First-principles data

The V_Si-C_Si associate in Si (charge +1, spin 1/2, about C3v symmetry, nucleus: Si with 4 Si at 2.35 to 2.36 Å, 5.55 Å from the atom with the most spin, mean of 3 alike) was studied in HSE (remark: sensitive to the k-mesh; the isotropic part lacks core polarization), where its principal ²⁹Si hyperfine value (smallest in size) equals -4.32 MHz, its principal ²⁹Si hyperfine value (middle in size) equals -4.72 MHz and its principal ²⁹Si hyperfine value (largest in size) equals -10.3 MHz.